the transition state of the gas-phase protolysis Ta(CH3O)2Br3 + CH3OH → Ta(CH3O)3Br2 + HBr, singlet path
functional: ωB97X-D3(BJ)
length of the Ta-Br bond being cleaved: 3.04 Å
MBO(Ta–Br) for the breaking bond: 0.32
length of the H-O bond being cleaved: 1.51 Å
MBO(H–O) for the breaking bond: 0.17
forming Ta–O bond length: 1.99 Å
Mayer bond order of the forming Ta-O bond: 0.84

bimolecular gas-phase exchange Ta(CH₃)₂Br₃ + Al(CH₃)₃ → Ta(CH₃)₃Br₂ + Al(CH₃)₂Br
functional: ωB97X-D3(BJ)
Ta–Br bond distance (reacting bond, first reactant): 2.47 Å
Ta–Br Mayer bond order in the first reactant (reacting bond): 1.11
atomic charge of Ta in the first reactant from Hirshfeld population analysis: 0.59 e
d(Al–C) of the reacting bond in the second reactant: 1.96 Å
MBO of the reacting Al–C bond in reactant 2: 1.05
charge on the aluminum centre in the second reactant by Hirshfeld partitioning: 0.59 e